First-principles data

Calculations on the band of the Si-O stretch of O bonded to Al and Si (mixed with the Al-O stretch of O bonded to Al and Si; one mode per cell) at the reacting site after the step O-SiMe3* + AlCl3 → O-AlCl2* + SiMe3Cl (earlier: SiMe3(NMe2) binds at O-H and loses NMe2 as HNMe2) on α-cristobalite SiO2(101) with 4.9 single silanols per nm² (1.6 nm² cell) with rev-vdW-DF2 (remark: the product may have lower forms) yield a mean bond length ⟨r⟩ of the stretching bonds of 1.607 Å.
With r2SCAN+rVV10, we obtain for the band of the antisymmetric Si-N stretch of N bonded to Hf and two Si (one mode per cell) at the reacting site before the step N-H* + N-HfCl3* → (N)2HfCl2* + HCl (earlier: HfCl4 binds at N-H and loses Cl as HCl) on β-Si3N4(0001) with 6.0 NH2 and 6.0 NH per nm² (1.5 nm² cell) a mean bond length ⟨r⟩ of the stretching bonds of 1.704 Å, a Cartesian harmonic force constant k coupling the two atoms along their bond of 19.1 eV/Å² and a weight of the assigned motion in the band of 66 %.
With rev-vdW-DF2, we obtain for the band of the Si-H stretch of SiH bonded to four Si (one mode per cell) at the reacting site before the step H* + H* → H2(g) (at an adatom and the nearest rest atom (Si-H and Ge-H)) on otherwise clean Si(111)-2×2 with adatoms (1.5 nm² supercell) a mean bond length ⟨r⟩ of the stretching bonds of 1.510 Å.